Calculated properties

r2SCAN+U predicts that triclinic Fe4O5F3 (space group P-1) has an average Bader charge of Fe of 2.00 e, an average Bader charge of O of -1.13 e and an average Bader charge of F of -0.78 e.

r2SCAN+rVV10 predicts that monoclinic Y6Se5 (space group C2/m) has an average Bader charge of Y of 1.44 e and an average Bader charge of Se of -1.73 e.

r2SCAN meta-GGA gives cubic GdTl3 (space group Pm-3m) an average Bader charge of Gd of 1.42 e and an average Bader charge of Tl of -0.47 e.

r2SCAN meta-GGA predicts that orthorhombic CsInO2 (space group Pna2_1) has an average Bader charge of Cs of 0.84 e, an average Bader charge of In of 1.82 e and an average Bader charge of O of -1.33 e.

r2SCAN meta-GGA gives trigonal TiMo3Fe8 (space group P3m1) an average Bader charge of Ti of 1.40 e, an average Bader charge of Mo of 0.21 e and an average Bader charge of Fe of -0.25 e.

r2SCAN+rVV10 gives monoclinic Ba6AsN2Br3 (space group C2/m) an average Bader charge of Ba of 1.34 e, an average Bader charge of As of -1.81 e, an average Bader charge of N of -1.87 e and an average Bader charge of Br of -0.83 e.

r2SCAN meta-GGA predicts that monoclinic RbHoP4O12 (space group P2_1/c) has an average Bader charge of Rb of 0.91 e, an average Bader charge of Ho of 2.38 e, an average Bader charge of P of 3.87 e and an average Bader charge of O of -1.56 e.

r2SCAN meta-GGA gives monoclinic CsB7O10(OH)2 (space group C2/c) an average Bader charge of Cs of 0.93 e, an average Bader charge of H of 0.64 e, an average Bader charge of B of 2.43 e and an average Bader charge of O of -1.60 e.

r2SCAN meta-GGA predicts that orthorhombic HfRhPdAu (space group Pmmm) has an average Bader charge of Hf of 1.86 e, an average Bader charge of Rh of -0.62 e, an average Bader charge of Pd of -0.50 e and an average Bader charge of Au of -0.74 e.

r2SCAN meta-GGA predicts that tetragonal ordered Ba0.2Sr0.4Ca0.4F2 (space group I4/mmm) has an average Bader charge of Ba of 1.70 e, an average Bader charge of Sr of 1.72 e, an average Bader charge of Ca of 1.71 e and an average Bader charge of F of -0.86 e.

r2SCAN meta-GGA predicts that Ba2CaRe2N6 (space group C2/m) has an average Bader charge of Ba of 1.54 e, an average Bader charge of Ca of 1.58 e, an average Bader charge of Re of 1.71 e and an average Bader charge of N of -1.35 e.

r2SCAN meta-GGA gives tetragonal LaV4Fe8 (space group I4/mmm) an average Bader charge of La of 1.32 e, an average Bader charge of V of 0.66 e and an average Bader charge of Fe of -0.49 e.

r2SCAN+rVV10 gives rhombohedral K3Bi3US8 (space group R-3m) an average Bader charge of K of 0.82 e, an average Bader charge of Bi of 1.39 e, an average Bader charge of U of 2.10 e and an average Bader charge of S of -1.09 e.

r2SCAN meta-GGA predicts that orthorhombic BaCaCuGe3 (space group Fmmm) has an average Bader charge of Ba of 1.22 e, an average Bader charge of Ca of 1.44 e, an average Bader charge of Cu of -0.36 e and an average Bader charge of Ge of -0.77 e.

r2SCAN+rVV10 predicts that triclinic C14H18Cu2N2O14 (space group P-1) has an average Bader charge of N of -1.30 e, an average Bader charge of H of 0.47 e, an average Bader charge of Cu of 1.24 e, an average Bader charge of C of 0.65 e and an average Bader charge of O of -1.25 e.

r2SCAN meta-GGA gives tetragonal ordered Hf0.5Ti0.5Ru (space group P4/mmm) an average Bader charge of Hf of 1.55 e, an average Bader charge of Ti of 1.46 e and an average Bader charge of Ru of -1.50 e.

r2SCAN+U+rVV10 gives triclinic C6H24Ba2N2NiO24 (space group P-1) an average Bader charge of Ba of 1.71 e, an average Bader charge of Ni of 1.40 e, an average Bader charge of C of 1.13 e, an average Bader charge of O of -1.10 e, an average Bader charge of N of 0.89 e and an average Bader charge of H of 0.54 e.

r2SCAN meta-GGA predicts that Mg4As2O (space group I4/mmm) has an average Bader charge of Mg of 1.67 e, an average Bader charge of As of -2.42 e and an average Bader charge of O of -1.84 e.

r2SCAN meta-GGA gives trigonal ScPd2ZnAl2 (space group P-3m1) an average Bader charge of Sc of 1.59 e, an average Bader charge of Pd of -2.20 e, an average Bader charge of Zn of -0.07 e and an average Bader charge of Al of 1.44 e.

r2SCAN+U gives LiInMo3O8 (space group P3m1) an average Bader charge of Li of 0.89 e, an average Bader charge of In of 2.05 e, an average Bader charge of Mo of 2.17 e and an average Bader charge of O of -1.18 e.

r2SCAN+rVV10 predicts that tetragonal Cs3Pb2I7 (space group I4/mmm) has an average Bader charge of Cs of 0.86 e, an average Bader charge of Pb of 0.99 e and an average Bader charge of I of -0.65 e.

r2SCAN meta-GGA gives Rb2SrP2O6 (space group C2/m) an average Bader charge of Rb of 0.87 e, an average Bader charge of Sr of 1.69 e, an average Bader charge of P of 3.03 e and an average Bader charge of O of -1.58 e.

r2SCAN meta-GGA gives tetragonal Hf3Co2Au (space group P4/mmm) an average Bader charge of Hf of 1.41 e, an average Bader charge of Co of -1.36 e and an average Bader charge of Au of -1.50 e.

r2SCAN+rVV10 predicts that monoclinic KZnSbTe3 (space group P2_1/m) has an average Bader charge of K of 0.81 e, an average Bader charge of Zn of 0.56 e, an average Bader charge of Sb of 0.71 e and an average Bader charge of Te of -0.69 e.

r2SCAN+rVV10 predicts that C5H9N3O (space group P21/c) has an average Bader charge of C of 0.45 e, an average Bader charge of H of 0.21 e, an average Bader charge of O of -1.21 e and an average Bader charge of N of -0.97 e.

r2SCAN meta-GGA gives rhombohedral AgAl7 (space group R-3m) an average Bader charge of Ag of -0.59 e and an average Bader charge of Al of 0.08 e.

r2SCAN meta-GGA gives orthorhombic NbWMo2B4 (space group Amm2) an average Bader charge of Nb of 1.26 e, an average Bader charge of W of 0.76 e, an average Bader charge of Mo of 0.66 e and an average Bader charge of B of -0.84 e.

r2SCAN meta-GGA gives HfSiP (space group P4/nmm) an average Bader charge of Hf of 1.73 e, an average Bader charge of Si of -0.56 e and an average Bader charge of P of -1.17 e.

r2SCAN meta-GGA gives orthorhombic zirconium trialuminide (space group Pmmn) an average Bader charge of Zr of 0.91 e and an average Bader charge of Al of -0.30 e.

r2SCAN meta-GGA gives TiPd15Sn4 (space group P4/mmm) an average Bader charge of Ti of 1.60 e, an average Bader charge of Pd of -0.34 e and an average Bader charge of Sn of 0.86 e.

r2SCAN+rVV10 gives monoclinic C6H6NBr (space group P2_1/m) an average Bader charge of C of 0.18 e, an average Bader charge of H of 0.06 e, an average Bader charge of N of -1.32 e and an average Bader charge of Br of -0.12 e.

r2SCAN+rVV10 gives triclinic C13H19Cl2NO (space group P-1) an average Bader charge of C of 0.11 e, an average Bader charge of H of 0.10 e, an average Bader charge of O of -1.18 e, an average Bader charge of N of -1.09 e and an average Bader charge of Cl of -0.50 e.